Relaxed structures from a DFT study of SiH3Cl adsorbed on Si-terminated C54-TiSi2(111) precovered with 8.8 Br per nm²

They can include metastable forms and reference structures, such as a clean host or a free molecule. Learned potentials proposed many of the starting structures, and made any amorphous part.

A slab (Br12ClH3Si49Ti24), relaxed in rev-vdW-DF2 with the first 30 atoms held:
89
Lattice="11.8869 0 0 -3.2621 11.4608 0 0 0 27.5" pbc="T T F"
Si 0.07 2.651 6
Si 6.014 2.651 6
Si 2.945 6.471 6
Si 8.889 6.471 6
Si -0.123 10.292 6
Si 5.82 10.292 6
Si 3.042 1.896 6.934
Si 8.986 1.896 6.934
Si -0.026 5.716 6.934
Si 5.917 5.716 6.934
Si 2.849 9.536 6.934
Si 8.792 9.536 6.934
Ti 5.072 0.384 7.256
Ti 11.016 0.384 7.256
Ti 2.004 4.204 7.256
Ti 7.947 4.204 7.256
Ti -1.065 8.024 7.256
Ti 4.879 8.024 7.256
Ti -0.968 3.448 8.19
Ti 4.975 3.448 8.19
Ti 1.907 7.269 8.19
Ti 7.85 7.269 8.19
Ti -1.162 11.089 8.19
Ti 4.782 11.089 8.19
Si 1.062 1.936 8.512
Si 7.005 1.936 8.512
Si 3.937 5.757 8.512
Si 9.88 5.757 8.512
Si 0.868 9.577 8.512
Si 6.812 9.577 8.512
Si 9.931 1.224 9.433
Si 0.915 5.031 9.428
Si 6.864 5.002 9.425
Si 3.812 8.84 9.41
Si -2.115 8.857 9.429
Si 3.927 1.211 9.455
Si 2.918 3.492 9.696
Si -0.142 7.257 9.697
Si 5.784 7.266 9.725
Si 8.663 11.083 9.694
Si 2.691 11.159 9.67
Si 8.842 3.477 9.775
Si -0.005 2.664 10.548
Si 8.846 6.492 10.6
Si 2.871 6.575 10.569
Si -0.235 10.349 10.602
Si 5.839 10.363 10.748
Si 5.988 2.719 10.755
Ti 7.946 1.135 11.039
Ti 4.833 5.007 10.962
Ti 1.77 8.831 10.994
Ti 7.763 8.771 11.033
Ti -0.985 4.945 11.198
Ti 2.003 1.157 11.293
Si 3.711 10.222 11.807
Ti 4.902 0.316 11.896
Ti 10.972 0.402 11.925
Ti 1.896 4.226 11.948
Ti -1.183 7.941 11.873
Ti 4.79 7.916 12.046
Si 3.98 2.79 12.071
Ti 7.832 4.201 12.147
Si 1.001 6.601 12.103
Si 6.949 6.581 12.063
Si -2.21 10.222 12.05
Si 9.865 2.632 12.253
Si 3.313 6.127 13.007
Si 0.268 2.576 13.088
Si 0.434 9.36 13.215
Br 10.016 5.989 13.44
Si 5.743 3.31 13.505
Si 7.414 9.164 13.508
Br 6.944 0.377 13.6
Br 3.089 0.346 13.793
Si 5.758 5.67 13.791
Br 8.762 3.171 14.438
Br 7.168 11.392 14.366
Br 5.095 8.849 14.463
Br 2.486 4.709 14.674
Br 8.67 8.542 15.306
Br 1.276 8.949 15.288
Br 0.295 2.482 15.44
Br 5.396 2.582 15.666
Br 6.189 6.008 15.99
H -0.094 5.96 16.062
H 9.736 4.948 16.929
Si -0.868 5.614 17.281
H -0.062 4.771 18.202
Cl -1.32 7.39 18.258

A slab (Br12ClH3Si49Ti24), relaxed in rev-vdW-DF2 with the first 30 atoms held:
89
Lattice="11.8869 0 0 -3.2621 11.4608 0 0 0 27.5" pbc="T T F"
Si 0.07 2.651 6
Si 6.014 2.651 6
Si 2.945 6.471 6
Si 8.889 6.471 6
Si -0.123 10.292 6
Si 5.82 10.292 6
Si 3.042 1.896 6.934
Si 8.986 1.896 6.934
Si -0.026 5.716 6.934
Si 5.917 5.716 6.934
Si 2.849 9.536 6.934
Si 8.792 9.536 6.934
Ti 5.072 0.384 7.256
Ti 11.016 0.384 7.256
Ti 2.004 4.204 7.256
Ti 7.947 4.204 7.256
Ti -1.065 8.024 7.256
Ti 4.879 8.024 7.256
Ti -0.968 3.448 8.19
Ti 4.975 3.448 8.19
Ti 1.907 7.269 8.19
Ti 7.85 7.269 8.19
Ti -1.162 11.089 8.19
Ti 4.782 11.089 8.19
Si 1.062 1.936 8.512
Si 7.005 1.936 8.512
Si 3.937 5.757 8.512
Si 9.88 5.757 8.512
Si 0.868 9.577 8.512
Si 6.812 9.577 8.512
Si 3.977 1.236 9.439
Si 9.931 1.217 9.423
Si 0.931 5.038 9.404
Si 6.85 5.012 9.421
Si -2.138 8.803 9.423
Si 3.815 8.892 9.425
Si 2.907 3.489 9.723
Si 8.85 3.473 9.708
Si -0.211 7.288 9.672
Si 5.796 7.278 9.714
Si 8.646 11.094 9.659
Si 2.711 11.161 9.712
Si 2.983 6.665 10.46
Si -0.012 2.694 10.563
Si 5.945 2.696 10.645
Si 8.785 6.414 10.744
Si 5.817 10.371 10.698
Si -0.107 10.396 10.79
Ti -1.006 4.965 11.039
Ti 7.75 8.731 10.97
Ti 1.965 1.171 11.063
Ti 7.974 1.167 11.055
Ti 4.851 5.004 11.063
Ti 1.816 8.846 11.155
Ti 10.961 0.334 11.925
Si 1.015 6.578 11.883
Si 3.767 10.245 11.922
Si -2.218 10.282 11.884
Ti 5.064 0.512 11.983
Ti 1.769 4.145 12.015
Ti 7.871 4.123 11.967
Ti -1.275 7.842 11.987
Ti 4.757 7.937 11.984
Si 3.89 2.747 12.084
Si 9.988 2.657 12.213
Si 6.76 6.391 12.167
Si 3.191 6.162 12.913
Si 0.457 2.214 13.104
Si 5.825 3.332 13.23
Si 6.999 9.01 13.325
Si 8.535 7.15 13.517
Br 7.321 0.429 13.62
Br -0.577 5.765 13.627
Si 1.124 9.404 13.565
Br 8.958 3.472 14.318
Br -1.265 9.241 14.284
Br 4.125 0.184 14.45
Br 7.282 11.053 14.453
Br 5.176 8.294 14.593
Br 2.56 4.686 14.652
Br 0.704 1.979 15.406
Br 5.664 3.395 15.524
Br 1.855 8.416 15.494
Br 8.535 6.796 15.807
H 9.604 1.616 16.918
Cl 4.141 11.201 17.191
Si 8.541 1.32 17.914
H 7.647 2.492 18.101
H 9.137 0.896 19.207

A slab (Br12ClH3Si49Ti24), relaxed in rev-vdW-DF2 with the first 30 atoms held:
89
Lattice="11.8869 0 0 -3.2621 11.4608 0 0 0 27.5" pbc="T T F"
Si 0.07 2.651 6
Si 6.014 2.651 6
Si 2.945 6.471 6
Si 8.889 6.471 6
Si -0.123 10.292 6
Si 5.82 10.292 6
Si 3.042 1.896 6.934
Si 8.986 1.896 6.934
Si -0.026 5.716 6.934
Si 5.917 5.716 6.934
Si 2.848 9.536 6.934
Si 8.792 9.536 6.934
Ti 5.072 0.384 7.256
Ti 11.016 0.384 7.256
Ti 2.004 4.204 7.256
Ti 7.947 4.204 7.256
Ti -1.065 8.024 7.256
Ti 4.878 8.024 7.256
Ti -0.968 3.448 8.19
Ti 4.975 3.448 8.19
Ti 1.907 7.269 8.19
Ti 7.85 7.269 8.19
Ti -1.162 11.089 8.19
Ti 4.782 11.089 8.19
Si 1.062 1.936 8.512
Si 7.005 1.936 8.512
Si 3.937 5.757 8.512
Si 9.88 5.757 8.512
Si 0.868 9.577 8.512
Si 6.812 9.577 8.512
Si 3.976 1.236 9.438
Si 9.93 1.217 9.425
Si 0.932 5.037 9.403
Si 6.849 5.012 9.421
Si -2.138 8.804 9.424
Si 3.816 8.894 9.425
Si 2.907 3.489 9.723
Si 8.85 3.472 9.708
Si -0.211 7.287 9.669
Si 5.797 7.279 9.713
Si 8.646 11.094 9.661
Si 2.71 11.162 9.712
Si 2.986 6.668 10.458
Si -0.011 2.693 10.563
Si 5.947 2.695 10.646
Si 8.783 6.413 10.74
Si 5.818 10.371 10.701
Si -0.108 10.395 10.789
Ti -1.007 4.964 11.033
Ti 7.751 8.731 10.975
Ti 1.966 1.172 11.065
Ti 7.974 1.167 11.06
Ti 4.85 5.004 11.061
Ti 1.817 8.847 11.156
Ti 10.963 0.335 11.927
Si 1.015 6.578 11.875
Si 3.768 10.247 11.925
Si -2.217 10.283 11.886
Ti 5.063 0.509 11.985
Ti 1.77 4.145 12.015
Ti 7.872 4.124 11.966
Ti -1.275 7.843 11.982
Ti 4.756 7.938 11.983
Si 3.894 2.748 12.085
Si 9.986 2.658 12.214
Si 6.757 6.39 12.164
Si 3.19 6.164 12.91
Si 0.454 2.219 13.104
Si 5.828 3.336 13.233
Si 6.999 9.016 13.324
Si 8.534 7.147 13.509
Br 7.315 0.421 13.642
Br -0.582 5.761 13.611
Si 1.118 9.398 13.566
Br 8.961 3.469 14.315
Br -1.263 9.227 14.287
Br 4.107 0.185 14.443
Br 7.288 11.054 14.459
Br 2.563 4.684 14.647
Br 5.181 8.289 14.596
Br 0.697 1.985 15.415
Br 5.67 3.411 15.523
Br 1.852 8.415 15.495
Br 8.534 6.803 15.795
H 0.006 5.38 16.541
H 10.153 3.835 17.31
Si -0.577 4.676 17.713
H 0.46 3.861 18.399
Cl -1.252 6.116 19.043

A slab (Br12ClH3Si49Ti24), relaxed in rev-vdW-DF2 with the first 30 atoms held:
89
Lattice="11.8869 0 0 -3.2621 11.4608 0 0 0 27.5" pbc="T T F"
Si 0.07 2.651 6
Si 6.014 2.651 6
Si 2.945 6.471 6
Si 8.889 6.471 6
Si -0.123 10.292 6
Si 5.82 10.292 6
Si 3.042 1.896 6.934
Si 8.986 1.896 6.934
Si -0.026 5.716 6.934
Si 5.917 5.716 6.934
Si 2.849 9.536 6.934
Si 8.792 9.536 6.934
Ti 5.072 0.384 7.256
Ti 11.016 0.384 7.256
Ti 2.004 4.204 7.256
Ti 7.947 4.204 7.256
Ti -1.065 8.024 7.256
Ti 4.879 8.024 7.256
Ti -0.968 3.448 8.19
Ti 4.975 3.448 8.19
Ti 1.907 7.269 8.19
Ti 7.85 7.269 8.19
Ti -1.162 11.089 8.19
Ti 4.782 11.089 8.19
Si 1.062 1.936 8.512
Si 7.005 1.936 8.512
Si 3.937 5.757 8.512
Si 9.88 5.757 8.512
Si 0.868 9.577 8.512
Si 6.812 9.577 8.512
Si 4 1.181 9.426
Si 6.802 5.032 9.445
Si 0.871 5.063 9.435
Si -2.126 8.87 9.408
Si 3.789 8.862 9.418
Si 9.971 1.202 9.456
Si 2.815 3.504 9.64
Si 8.804 3.484 9.7
Si -0.129 7.33 9.714
Si 5.752 7.338 9.669
Si 2.726 11.094 9.695
Si 8.662 11.093 9.702
Si 8.919 6.597 10.491
Si 5.966 2.691 10.637
Si 2.836 6.522 10.556
Si -0.211 10.314 10.574
Si 0.042 2.687 10.673
Si 5.807 10.309 10.821
Ti 1.984 1.092 10.989
Ti 7.909 1.117 10.971
Ti 7.848 8.811 11.044
Ti 1.84 8.844 11.125
Ti -1.055 4.986 11.19
Ti 4.856 5.009 11.183
Si 3.845 2.645 11.781
Ti 4.963 0.33 11.928
Si 9.815 2.588 11.917
Ti 11.05 0.414 11.96
Ti 1.841 4.229 11.965
Si 6.869 6.579 12.011
Ti 4.759 7.943 11.955
Ti -1.163 8.032 11.958
Ti 7.748 4.106 12.091
Si 0.886 6.639 12.105
Si 3.796 10.303 12.198
Si -2.073 10.364 12.194
Si 9.092 6.188 12.847
Si 3.02 6.422 13.138
Si 0.197 10.045 13.116
Si 7.677 1.41 13.445
Br 5.629 4.235 13.596
Br -0.202 4.348 13.714
Si 0.189 1.869 13.849
Br 7.192 10.525 14.166
Br 2.47 2.725 14.316
Br 5.923 7.49 14.251
Si 4.856 10.738 14.319
Br 5.493 1.02 14.418
Br -1.911 7.439 14.621
Br 8.54 3.236 14.752
Br 2.753 6.359 15.426
Br 0.297 9.833 15.408
Br -0.205 1.638 16.099
Br 4.367 10.046 16.386
H -1.355 4.878 16.617
H 0.963 4.602 17.357
Si -0.404 5.026 17.751
Cl -0.346 7.034 18.259
H -0.886 4.253 18.926

A slab (Br12Si48Ti24), relaxed in rev-vdW-DF2 with the first 30 atoms held:
84
Lattice="11.8869 0 0 -3.2621 11.4608 0 0 0 27.5" pbc="T T F"
Si 0.07 2.651 6
Si 6.014 2.651 6
Si 2.945 6.471 6
Si 8.889 6.471 6
Si -0.123 10.292 6
Si 5.82 10.292 6
Si 3.042 1.896 6.934
Si 8.986 1.896 6.934
Si -0.026 5.716 6.934
Si 5.917 5.716 6.934
Si 2.849 9.536 6.934
Si 8.792 9.536 6.934
Ti 5.072 0.384 7.256
Ti 11.016 0.384 7.256
Ti 2.004 4.204 7.256
Ti 7.947 4.204 7.256
Ti -1.065 8.024 7.256
Ti 4.879 8.024 7.256
Ti -0.968 3.448 8.19
Ti 4.975 3.448 8.19
Ti 1.907 7.269 8.19
Ti 7.85 7.269 8.19
Ti -1.162 11.089 8.19
Ti 4.782 11.089 8.19
Si 1.062 1.936 8.512
Si 7.005 1.936 8.512
Si 3.937 5.757 8.512
Si 9.88 5.757 8.512
Si 0.868 9.577 8.512
Si 6.812 9.577 8.512
Si 9.931 1.224 9.432
Si 0.915 5.032 9.428
Si 6.865 5.003 9.427
Si 3.813 8.841 9.411
Si -2.118 8.857 9.427
Si 3.928 1.211 9.454
Si 2.918 3.492 9.695
Si -0.146 7.257 9.692
Si 5.786 7.265 9.725
Si 8.662 11.084 9.693
Si 2.69 11.16 9.669
Si 8.842 3.476 9.774
Si -0.006 2.666 10.548
Si 8.849 6.487 10.609
Si 2.88 6.579 10.566
Si -0.236 10.35 10.601
Si 5.841 10.363 10.749
Si 5.985 2.716 10.755
Ti 7.947 1.136 11.04
Ti 4.836 5.005 10.964
Ti 1.768 8.832 10.998
Ti 7.764 8.769 11.036
Ti -0.984 4.948 11.203
Ti 2.002 1.158 11.29
Si 3.711 10.224 11.805
Ti 4.902 0.317 11.895
Ti 10.971 0.405 11.924
Ti 1.895 4.227 11.945
Ti -1.18 7.946 11.87
Ti 4.792 7.918 12.044
Si -2.213 10.224 12.05
Si 3.978 2.79 12.07
Ti 7.824 4.192 12.149
Si 1.001 6.595 12.08
Si 6.952 6.578 12.07
Si 9.869 2.639 12.255
Si 3.311 6.131 13.003
Si 0.276 2.568 13.086
Si 0.428 9.377 13.211
Si 5.735 3.314 13.509
Br 10.075 6.013 13.468
Si 7.402 9.168 13.507
Br 6.946 0.388 13.597
Br 3.09 0.348 13.795
Si 5.746 5.676 13.791
Br 8.763 3.195 14.442
Br 7.166 11.394 14.366
Br 5.085 8.858 14.46
Br 2.452 4.746 14.679
Br 8.647 8.53 15.31
Br 1.268 8.937 15.282
Br 0.315 2.469 15.422
Br 5.372 2.587 15.667
Br 6.14 6.015 15.997
